DFT results

formula & system & method & remark & Rh 3d5/2 core-level binding energy relative to E$_{F}$ (calibrated against one experimental peak) [eV] & Rh 3d5/2 binding energy shift relative to the substrate peak [eV] & initial-state Rh 3d5/2 chemical shift referenced to the substrate signal [eV] & Rh 3d5/2 core-level shift from the substrate line (final-state part only) [eV] \\
\hline
pristine Rh(111) & surface Rh atom (bonded to 9 Rh, and to W of the adsorbate; 0.2 Å above the adsorbate-free surface's top heavy atom) beside intact adsorbed WCl6, coverage 1.01 per nm² & r2SCAN ΔSCF on r2SCAN+rVV10 geometries & its lab check passed, but had no case like this; at best metastable, as a reacted form is lower & 306.87 & -0.35 & -0.63 & 0.28 \\